## Ti$_6$C$_2$N in No. 136, (101) face, 8.7 Å thick film
HSE06 hybrid DFT results
vacuum work function: 3.31 eV

## TiNbMnRu in No. 216, (110) face, 8.6 Å thick film
DFT (PBEsol) results
vacuum work function: 4.59 eV

## TiNb$_2$Mo in No. 216, (110) face, 9.1 Å thick film
DFT-LDA results
vacuum work function: 4.28 eV

## SrNi$_4$In$_2$ in No. 140, (101) face, 11.0 Å thick film
DFT (PBEsol) results
vacuum work function: 3.66 eV